DFT results

Q: What does PET-OMat-S (machine-learned potential) give for NiGaO₃ in R3̄?
A: The lowest optical-branch frequency at the BZ center (negative for an imaginary mode) is 154.7 cm⁻¹.

Q: What does GGA-PBEsol give for a neutral oxygen vacancy defect (site 4 of 4) in Ag₃As₂O₈ in P1̄ (supercell size: 26 atoms)?
A: The DOS within ~0.4 eV of E_F is 0.321 states/eV per atom.